At the HSE level, chromium atom replacing hafnium in a free-standing 1T-HfS2 monolayer (remark: a carrier spreads over the cell; such sites, shapes and spins missed their lab check) shows a nearest-neighbor Cr–S distance in charge state 0 of 2.47 Å and a Bader charge of the Cr atom in charge state 0 of 1.43 e.